R-stacked bilayer of trigonal prismatic WS2 with the top-layer anions directly above the bottom-layer metal atoms, layers pressed together at 8 GPa, registry given from bottom to top, anions as capital letters by optB86b-vdW (remark: not checked against measurements; sensitive to the choice of valence shells) => interlayer distance between facing atomic planes 2.565 Å